Simulation summary

1. Hf$_2$TiTaN in P4/mmm, neutral hafnium-on-tantalum antisite defect, 30-atom supercell, elemental reference states: HSE06 (remark: doubtful: it includes the strain energy of another functional's geometry) defect formation energy 0.2 eV
2. LaPt$_2$Ge in Pnma: PET-OMat-S (machine-learned potential) volume per atom 20 Å3/atom
3. K2NbSnO6 in Fm-3m, neutral Sn vacancy, 40-atom cell: HSE06 DOS within ~0.4 eV of E$_F$ 0.220 states/eV per atom
4. In$_4$N$_2$AsSb in Pmm2, phosphorus replacing arsenic, site fraction 1/4: r2SCAN DOS within ~0.4 eV of E$_F$ 0.175 states/eV per atom
5. SnGeSe4 in P21/m: r²SCAN+D3(BJ) volume per atom 25 Å3/atom
6. TaW$_2$SnS$_8$ in Cm, two-dimensional structure, 1L: HSE06+D3(BJ) (remark: doubtful: it includes the strain energy of another functional's geometry) formation energy -0.7 eV atom⁻¹
7. Pb$_3$Sn$_2$SSe$_4$ in I4/mmm, neutral lead-on-tin antisite defect, periodic cell with 30 atoms: r2SCAN (remark: doubtful: the cell, or its vacuum, may be too small for this result) average outward displacement of the defect's nearest neighbors 0.042 Å
8. α-molybdenum(VI) oxide in Pnma, silver replacing molybdenum, with 25% silver: BEEF-vdW calculated HOMO-LUMO gap 0.000 eV